Computed values

2H-MoSe₂ in P6₃/mmc, #194, interstitial nitrogen, atoms exchanged with reservoirs of the pure elements by HSE (remark: not converged with the cell's size; a lower state may be missing; not checked against measurements) → formation energy E_f of the defect with charge +1 for a Fermi level at the top of the valence band 2.84 eV
In₄AsP₃ in P4̄3m, #215, silicon-on-phosphorus substitution, ordered phase of the alloy, optimal growth conditions for incorporation, chemical potentials of 0 eV (Si) and -0.7 eV (P) relative to their elemental references by r²SCAN+rVV10 with HSE06 band edges (remark: the defect may not keep this charge in a larger cell; not checked against measurements) → formation energy E_f of the defect with charge +1 for a Fermi level at the top of the valence band 1.82 eV
wurtzite BeO in P6₃mc, #186, titanium-on-beryllium substitution, under the most favourable growth conditions for the dopant, Δμ_Ti = -0.35 eV and Δμ_Be = -0.67 eV relative to the elemental phases by r²SCAN with HSE06 band edges (remark: an unsure finite-size correction; not checked against measurements) → formation energy E_f of the defect with charge -3 for a Fermi level at the top of the valence band 30.55 eV, formation energy E_f of the defect with charge -4 for a Fermi level at the top of the valence band 39.65 eV
YAl3N4 in Cm, interstitial B, an ordered alloy, in the growth that favours it most, with chemical potentials relative to the elements of -0.43 eV for B by r²SCAN with HSE06 band edges (remark: a lower state may be missing; the host itself is unstable; the chemical potentials are unsure; not checked against measurements) → formation energy E_f of the defect with charge +1 for a Fermi level at the top of the valence band -0.28 eV, formation energy E_f of the defect with charge 0 for a Fermi level at the top of the valence band 2.83 eV, formation energy E_f of the defect with charge -1 for a Fermi level at the top of the valence band 6.09 eV, formation energy E_f of the defect with charge -2 for a Fermi level at the top of the valence band 9.78 eV
GeSi3 in P-4m2, Ni on Si's site, an ordered alloy, on the 1c site with 4 Si neighbours at a mean 2.36 Å, in the growth that favours it most, with chemical potentials relative to the elements of -1.05 eV for Ni and 0 eV for Si by r²SCAN with HSE06 band edges (remark: not checked against measurements) → formation energy E_f of the defect with charge 0 for a Fermi level at the top of the valence band 2.73 eV, formation energy E_f of the defect with charge -1 for a Fermi level at the top of the valence band 3.26 eV, ΔHf (EF = E_VBM + Eg/2) 2.73 eV
wurtzite ZnO in P6₃mc, #186, interstitial potassium, dopant-favourable growth limit, μ_K − μ_K(elemental) = -0.62 eV by r²SCAN with HSE06 band edges (remark: a lower state may be missing; not checked against measurements) → formation energy E_f of the defect with charge +1 for a Fermi level at the top of the valence band 1.18 eV, ΔHf (EF = E_VBM + Eg/2) 2.45 eV
GaAl₇N₈ in Cm, #8, boron-on-aluminum substitution, ordered alloy, 4-fold N-coordinated 4b site, mean host bond length 1.89 Å, optimal growth conditions for incorporation on this site, μ(B) = -1.45 eV and μ(Al) = -1.96 eV with respect to the elements by r²SCAN with HSE06 band edges (remark: not checked against measurements) → formation energy E_f of the defect with charge +1 for a Fermi level at the top of the valence band 1.94 eV, formation energy E_f of the defect with charge 0 for a Fermi level at the top of the valence band 2.02 eV, formation energy E_f of the defect with charge -1 for a Fermi level at the top of the valence band 7.90 eV, ΔHf (EF = E_VBM + Eg/2) 2.02 eV
Ta₃N₅ in Cmcm, #63, sodium-on-tantalum substitution, Wyckoff position 4c, coordinated by 6 N at 2.08 Å on average, μ_Na = -0.72 eV and μ_Ta = -1.68 eV referenced to the elemental phases by r²SCAN with HSE06 band edges (remark: not checked against measurements) → formation energy E_f of the defect with charge 0 for a Fermi level at the top of the valence band 5.96 eV, formation energy E_f of the defect with charge -2 for a Fermi level at the top of the valence band 9.00 eV, formation energy E_f of the defect with charge -4 for a Fermi level at the top of the valence band 10.44 eV, ΔHf (EF = E_VBM + Eg/2) 5.90 eV
2H-MoS₂ in P6₃/mmc, #194, sodium-on-molybdenum substitution, under the most favourable growth conditions for the dopant, Δμ_Na = -1.89 eV and Δμ_Mo = -2.72 eV relative to the elemental phases by r²SCAN+rVV10 with HSE06 band edges (remark: a lower state may be missing; not checked against measurements) → formation energy E_f of the defect with charge -2 for a Fermi level at the top of the valence band 5.91 eV
o-HfO₂ in Pca2₁, #29, interstitial ruthenium, atoms exchanged with reservoirs of the pure elements by HSE (remark: a lower state may be missing; an unsure finite-size correction; a hybrid suits this metal reservoir poorly; not checked against measurements) → formation energy E_f of the defect with charge +5 for a Fermi level at the top of the valence band -4.39 eV
alpha-SnO in P4/nmm, #129, sulfur-on-oxygen substitution, under the most favourable growth conditions for the dopant, Δμ_S = -1.04 eV and Δμ_O = -2.93 eV relative to the elemental phases by r²SCAN+rVV10 with HSE06 band edges (remark: an unsure finite-size correction; not checked against measurements) → formation energy E_f of the defect with charge 0 for a Fermi level at the top of the valence band 1.53 eV, ΔHf (EF = E_VBM + Eg/2) 1.53 eV
B-Nb₂O₅, interstitial phosphorus, atoms exchanged with reservoirs of the pure elements by HSE (remark: a lower state may be missing; not checked against measurements) → formation energy E_f of the defect with charge +4 for a Fermi level at the top of the valence band -11.68 eV, formation energy E_f of the defect with charge +2 for a Fermi level at the top of the valence band -4.21 eV
cubic BAs in F-43m, W on B's site, in the growth that favours it most, with chemical potentials relative to the elements of -0.61 eV for W and -0.24 eV for B by r²SCAN with HSE06 band edges (remark: the defect may not keep this charge in a larger cell; an unsure finite-size correction; not checked against measurements) → formation energy E_f of the defect with charge -3 for a Fermi level at the top of the valence band 11.43 eV
monoclinic As₂Te₃, tin-on-arsenic substitution, Wyckoff 4i, first shell of 6 Te, mean neighbour distance 2.87 Å, at the chemical-potential limit most favourable to the defect (Sn: -0.58 eV, As: -0.02 eV, zero = pure element) by r²SCAN+rVV10 with HSE06 band edges (remark: not checked against measurements) → formation energy E_f of the defect with charge +1 for a Fermi level at the top of the valence band -0.11 eV, formation energy E_f of the defect with charge 0 for a Fermi level at the top of the valence band 0.31 eV, formation energy E_f of the defect with charge -1 for a Fermi level at the top of the valence band 0.81 eV, ΔHf (EF = E_VBM + Eg/2) 0.27 eV
cubic SrTiO₃, boron-on-titanium substitution, under the most favourable growth conditions for the dopant, Δμ_B = -5.13 eV and Δμ_Ti = -8.26 eV relative to the elemental phases by r²SCAN with HSE06 band edges (remark: not checked against measurements) → formation energy E_f of the defect with charge +3 for a Fermi level at the top of the valence band -0.20 eV, formation energy E_f of the defect with charge +2 for a Fermi level at the top of the valence band 0.91 eV, formation energy E_f of the defect with charge +1 for a Fermi level at the top of the valence band 2.02 eV, formation energy E_f of the defect with charge -1 for a Fermi level at the top of the valence band 3.60 eV, ΔHf (EF = E_VBM + Eg/2) 1.93 eV
α-GaN, tantalum-on-gallium substitution, under the most favourable growth conditions for the dopant, Δμ_Ta = -1.4 eV and Δμ_Ga = 0 eV relative to the elemental phases by r²SCAN with HSE06 band edges (remark: not checked against measurements) → formation energy E_f of the defect with charge +2 for a Fermi level at the top of the valence band -2.65 eV, ΔHf (EF = E_VBM + Eg/2) 0.56 eV
B₄C in Cm, #8, interstitial sodium, dopant-favourable growth limit, μ_Na − μ_Na(elemental) = -0.96 eV by r²SCAN with HSE06 band edges (remark: a lower state may be missing; not checked against measurements) → formation energy E_f of the defect with charge +1 for a Fermi level at the top of the valence band 3.69 eV, ΔHf (EF = E_VBM + Eg/2) 5.59 eV
rutile TiO₂, interstitial chlorine, dopant-favourable growth limit, μ_Cl − μ_Cl(elemental) = -1.2 eV by r²SCAN with HSE06 band edges (remark: a lower state may be missing; the guest may have taken a host atom's site; not checked against measurements) → formation energy E_f of the defect with charge +1 for a Fermi level at the top of the valence band 4.11 eV, formation energy E_f of the defect with charge -1 for a Fermi level at the top of the valence band 7.52 eV, ΔHf (EF = E_VBM + Eg/2) 5.80 eV
cristobalite-like GeSe₂ in I4̄2d, #122, phosphorus-on-selenium substitution, under the most favourable growth conditions for the dopant, Δμ_P = -0.03 eV and Δμ_Se = -0.42 eV relative to the elemental phases by r²SCAN+rVV10 with HSE06 band edges (remark: not checked against measurements) → formation energy E_f of the defect with charge +1 for a Fermi level at the top of the valence band 0.77 eV, formation energy E_f of the defect with charge 0 for a Fermi level at the top of the valence band 1.12 eV, formation energy E_f of the defect with charge -1 for a Fermi level at the top of the valence band 2.23 eV, ΔHf (EF = E_VBM + Eg/2) 1.04 eV
rhombohedral GeTe, titanium-on-germanium substitution, under the most favourable growth conditions for the dopant, Δμ_Ti = -2.34 eV and Δμ_Ge = 0 eV relative to the elemental phases by r²SCAN+rVV10 with HSE06 band edges (remark: not checked against measurements) → formation energy E_f of the defect with charge +2 for a Fermi level at the top of the valence band 0.97 eV, formation energy E_f of the defect with charge +1 for a Fermi level at the top of the valence band 1.05 eV, formation energy E_f of the defect with charge 0 for a Fermi level at the top of the valence band 1.39 eV, formation energy E_f of the defect with charge -2 for a Fermi level at the top of the valence band 3.17 eV, ΔHf (EF = E_VBM + Eg/2) 1.39 eV
B-Ta₂O₅, phosphorus-on-oxygen substitution, Wyckoff 8f, CN = 2 (Ta), ⟨d⟩ = 1.92 Å, best-case growth for this defect, μ − μ(element) = -0.21 eV for P and -3.59 eV for O by r²SCAN with HSE06 band edges (remark: a lower state may be missing; not checked against measurements) → formation energy E_f of the defect with charge +3 for a Fermi level at the top of the valence band -7.06 eV, formation energy E_f of the defect with charge +1 for a Fermi level at the top of the valence band 0.36 eV, formation energy E_f of the defect with charge -1 for a Fermi level at the top of the valence band 7.44 eV
orthorhombic GeSe, copper-on-germanium substitution, under the most favourable growth conditions for the dopant, Δμ_Cu = -0.21 eV and Δμ_Ge = 0 eV relative to the elemental phases by r²SCAN+rVV10 with HSE06 band edges (remark: not checked against measurements) → formation energy E_f of the defect with charge -1 for a Fermi level at the top of the valence band 1.12 eV, formation energy E_f of the defect with charge -2 for a Fermi level at the top of the valence band 2.87 eV, formation energy E_f of the defect with charge -3 for a Fermi level at the top of the valence band 3.93 eV, ΔHf (EF = E_VBM + Eg/2) 0.44 eV
HfZrO₄ in Cmmm, #65, gadolinium-on-zirconium substitution, under the most favourable growth conditions for the dopant, Δμ_Gd = -7.92 eV and Δμ_Zr = -9.04 eV relative to the elemental phases by r²SCAN with HSE06 band edges + a polaron self-interaction correction (remark: the host itself is unstable; the chemical potentials are unsure; the guest's 4f shell is frozen; not checked against measurements) → formation energy E_f of the defect with charge 0 for a Fermi level at the top of the valence band 2.21 eV
zinc-blende CdS, germanium-on-cadmium substitution, under the most favourable growth conditions for the dopant, Δμ_Ge = 0 eV and Δμ_Cd = -0.99 eV relative to the elemental phases by r²SCAN with HSE06 band edges (remark: not checked against measurements) → formation energy E_f of the defect with charge +2 for a Fermi level at the top of the valence band -1.84 eV, formation energy E_f of the defect with charge 0 for a Fermi level at the top of the valence band 1.04 eV